{"compound": "ScN", "space_group": "#225", "method": "dielectric-dependent hybrid r2SCAN", "calculated band gap [eV]": 0.92, "experimental value": "band gap = 0.9 eV"}
{"compound": "Si", "space_group": "#227", "method": "dielectric-dependent hybrid r2SCAN", "calculated band gap [eV]": 1.14, "experimental value": "Si (diamond, Fd-3m): band gap = 1.11 eV (298 K)"}